Computed values

When an (100)-oriented 180° domain boundary in polar orthorhombic ZrO2, space group Pca2_1 (with the tetragonal pattern kept and the polar layers shifted by half a cell, strained across the polar axis by +1.5% along a and 0% along b) is calculated with LDA on r²SCAN+rVV10 geometries (remark: not checked against measurements), the domain-wall energy is 427.8 mJ/m².
We ran PBEsol on an (100)-oriented 180° domain boundary in polar orthorhombic Hf0.5Zr0.5O2, space group Pca2_1 (with the tetragonal pattern kept and the polar layers in register, cations ordered in planes that alternate along c, at -3% biaxial strain across the polar axis) (remark: not checked against measurements) and found that its domain-wall energy is 273.7 mJ/m², its barrier for rigid one-step wall motion, O staying in its cation tetrahedron is 70.7 mJ/m² and its polarization jump across the domain wall, O kept within its cation tetrahedron is 127.9 μC cm⁻².
When an (010)-oriented 180° domain boundary in polar orthorhombic HfO2, space group Pca2_1 (with the tetragonal pattern kept and the polar layers in register, strained across the polar axis by -1.5% along a and 0% along b) is calculated with PBEsol (remark: not checked against measurements), the domain-wall energy is 415.6 mJ/m², the barrier for rigid one-step wall motion, O staying in its cation tetrahedron is 47.2 mJ/m² and the polarization jump across the domain wall, O kept within its cation tetrahedron is 113.1 μC cm⁻².